DFT results

Within r2SCAN molecular dynamics, one impact of a neutral 50 eV Ar atom on (100)-oriented Si slab with a 2×1 reconstruction and every dimer atom singly terminated by Br (incident at 30° from the normal, on a line that passes 1.79 Å from Br 2.1 Å above the top and 1.40 Å from Si at the top, slab at 0 K, depths below the host's highest atom, negative above it) (remark: one trajectory, not a mean) is found to have an E_kin of the projectile at 0.8 fs of 50.01 eV, an E_kin of the projectile at 5 fs of 49.99 eV, an E_kin of the projectile at 9.2 fs of 49.66 eV, an E_kin of the projectile at 13.4 fs of 48.16 eV, an E_kin of the projectile at 17.7 fs of 44.70 eV and an E_kin of the projectile at 22.2 fs of 42.51 eV.